When a neutral Zr vacancy (site 3 of 4) in Zr6CN5 (P2/m) (24-atom cell) is calculated with DFT (r2SCAN), the density of states within about 0.4 eV of the Fermi energy is 0.193 states/eV per atom. When a substitutional Cu impurity at the Fe site in BaFe2Al9 (P6/mmm) (Cu doping level: 16.7%) is calculated with vdW-DF-C09 (remark: doubtful), the density of states within about 0.4 eV of the Fermi energy is 0.379 states/eV per atom. We ran DFT (PBEsol) on a neutral N interstitial in AlB2-type ZrB2 (P6/mmm) (supercell of 24 atoms) and found that its density of states within about 0.4 eV of the Fermi energy is 0.171 states/eV per atom. We ran DFT (PBE) on CoCuGaAs (Pmn21) and found that its density of states within about 0.4 eV of the Fermi energy is 0.449 states/eV per atom. When YNi2B2C (I4/mmm) is calculated with DFT (PBEsol), the density of states within about 0.4 eV of the Fermi energy is 0.392 states/eV per atom. When a neutral Sb vacancy (site 2 of 3) in SrHfCu2Sb4 (P4mm) (32-atom cell) is calculated with DFT (PBE), the density of states within about 0.4 eV of the Fermi energy is 0.367 states/eV per atom. We ran DFT (r2SCAN) on a 2D sheet of TaS2 (remark: doubtful) and found that its density of states within about 0.4 eV of the Fermi energy is 0.601 states/eV per atom. We ran DFT (PBEsol) on In substituting for Ge (4-fold site) in BaZrAl4Ge4 (P2/m) (25% In) and found that its density of states within about 0.4 eV of the Fermi energy is 0.425 states/eV per atom. When the neutral Se vacancy (next to 1 Mo and 2 Ti) in TiMo3S4Se4 (Pmm2) (supercell of 24 atoms) is calculated with rev-vdW-DF2, the density of states within about 0.4 eV of the Fermi energy is 0.225 states/eV per atom. We ran SCAN on a substitutional Zn impurity at the Co site in Heusler TiCo2Sn (substituted fraction x = 1/16) and found that its density of states within about 0.4 eV of the Fermi energy is 0.224 states/eV per atom, its spin polarisation near the Fermi level is 47.15 %, its total magnetic moment per cell is 15.1 Bohr magnetons and its highest spin moment of any atom is 1.302 Bohr magnetons. When In3Na5O4 (Pmm2) is calculated with DFT (PBE), the density of states within about 0.4 eV of the Fermi energy is 0.128 states/eV per atom. We ran DFT (PBE) on TaMoS4 (Pmmn) (remark: doubtful) and found that its density of states within about 0.4 eV of the Fermi energy is 0.422 states/eV per atom. When a substitutional Al impurity at the Sn site in zincblende SnGe (Al doping level: 25%) is calculated with PBE+D3(BJ), the density of states within about 0.4 eV of the Fermi energy is 0.308 states/eV per atom. We ran DFT (r2SCAN) on Sc6In2CN (Fm-3m) and found that its density of states within about 0.4 eV of the Fermi energy is 0.319 states/eV per atom, its Voigt–Reuss–Hill shear modulus is 89.58 GPa, its Hill-averaged Young's modulus is 210.8 GPa, its highest phonon frequency at q = 0 for the cell used in the calculation is 526.3 cm-1 and its Sc3InN–Sc3InC mixing energy (Pm-3m endmembers as reference) is -9.722 meV per atom. We ran DFT-LDA on Ti2AgLi (P4mm) and found that its density of states within about 0.4 eV of the Fermi energy is 0.610 states/eV per atom. When neutral Nb on the Hf site in Hf2NbN3 (Immm) (supercell of 30 atoms) is calculated with DFT (PBEsol), the density of states within about 0.4 eV of the Fermi energy is 0.318 states/eV per atom. When W3Ge2Si4 (I4/mmm) is calculated with DFT (PBEsol), the density of states within about 0.4 eV of the Fermi energy is 0.189 states/eV per atom. We ran DFT (PBEsol) on Ag3Pb3AuSb (Pmm2) and found that its density of states within about 0.4 eV of the Fermi energy is 0.357 states/eV per atom. We ran DFT (r2SCAN) on A15 Nb3Ir and found that its density of states within about 0.4 eV of the Fermi energy is 0.668 states/eV per atom. We ran MS2 on hcp Al(10-10) (film 7.4 angstroms in thickness) and found that its density of states within about 0.4 eV of the Fermi energy is 0.459 states/eV per atom. We ran MS2 on HfFePb (P-62m) and found that its density of states within about 0.4 eV of the Fermi energy is 0.597 states/eV per atom, its spin polarisation near the Fermi level is 4.50 % and its highest spin moment of any atom is 1.330 Bohr magnetons. When a neutral B vacancy in AlB2-type HfB2 (P6/mmm) (24-atom cell) is calculated with DFT (PBEsol), the density of states within about 0.4 eV of the Fermi energy is 0.239 states/eV per atom. When ZnNi2O4 (Fd-3m) is calculated with rSCAN, the density of states within about 0.4 eV of the Fermi energy is 0.455 states/eV per atom, the spin polarisation near the Fermi level is 99.95 % and the highest spin moment of any atom is 0.950 Bohr magnetons. When Ag substituting for Cu in AlCu (R-3m) (1 in 16) is calculated with DFT-LDA, the density of states within about 0.4 eV of the Fermi energy is 0.310 states/eV per atom. We ran WC on YIn3N4 (Pm-3m) and found that its density of states within about 0.4 eV of the Fermi energy is 0.232 states/eV per atom. When neutral Ge on the Sn site in SnSi2Ge3 (P3m1) (supercell of 24 atoms) is calculated with LAK, the density of states within about 0.4 eV of the Fermi energy is 0.021 states/eV per atom. We ran DFT (r2SCAN) on the neutral Au vacancy in β′-AuZn (supercell of 32 atoms) and found that its density of states within about 0.4 eV of the Fermi energy is 0.238 states/eV per atom. We ran DFT (r2SCAN) on Nb substituting for Ir in IrS2 (Pa-3) (1 in 8) (remark: doubtful) and found that its density of states within about 0.4 eV of the Fermi energy is 0.327 states/eV per atom. When a 2D sheet of Nb2STeSe2 is calculated with DFT (PBEsol), the density of states within about 0.4 eV of the Fermi energy is 0.679 states/eV per atom and the mixing enthalpy ΔH_mix with respect to Nb2SSe3 and Nb2STe3 in the same 2D structure is -2.965 meV per atom. We ran DFT (PBE) on neutral Zr on the Hf site (site 2 of 2) in Hf2ZrTiSi8 (Pm) (supercell of 24 atoms) and found that its density of states within about 0.4 eV of the Fermi energy is 0.250 states/eV per atom. When cubic SiP2 is calculated with MS2, the density of states within about 0.4 eV of the Fermi energy is 0.081 states/eV per atom. When a substitutional Ge impurity at the Si site (next to 4 Hf and 4 Si) in C49 HfSi2 (Cmcm) (Ge doping level: 25%) is calculated with DFT (PBEsol), the density of states within about 0.4 eV of the Fermi energy is 0.260 states/eV per atom.